r2SCAN+rVV10 run on Sc2PbZrO6 (scandium lead zirconium oxide) in R3, neutral V_Sc center (site 2 of 2), 70-atom cell, μ_i = μ_i(pure element) (remark: doubtful: it includes the strain energy of another functional's geometry) finished: defect formation energy = 10.81 eV
DFT-r2SCAN run on TiNb2 intermetallic in I4/mmm, neutral V_Ti center, niobium-rich, 27 atoms/cell finished: defect formation energy = 2.34 eV
DFT-r2SCAN run on Y3Pt12Ga in P4/mmm, neutral Pt interstitial, 32-atom cell, from the pure elements finished: defect formation energy = 3.45 eV
PET-OMat-S (machine-learned potential) run on Mg5Sc6Al in Cmmm, neutral Sc vacancy (next to 2 Al, 6 Mg and 6 Sc), 36-atom cell, from the pure elements finished: defect formation energy = 1.48 eV
SOGGA11 run on CuGeF6 in P-1, neutral Cu vacancy, 32-atom cell, from the pure elements (remark: doubtful: it includes the strain energy of another functional's geometry) finished: defect formation energy = 3.41 eV
BEEF-vdW run on Ti5Ru4Pd in P4/mmm, neutral Pd vacancy, 40-atom cell, from the pure elements (remark: doubtful: it includes the strain energy of another functional's geometry) finished: defect formation energy = 1.61 eV
rev-vdW-DF2 run on Zr4RhGa intermetallic in I422, neutral O_i center, 24-atom cell, μ_i = μ_i(pure element) (remark: doubtful: it includes the strain energy of another functional's geometry) finished: defect formation energy = -4.79 eV
DFT-PBEsol run on KLi6BiO6 (potassium lithium bismuth oxide) in R-3m, neutral V_O center, 28-atom cell, μ_i = μ_i(pure element) (remark: doubtful: two programs disagree under PBEsol) finished: defect formation energy = 3.36 eV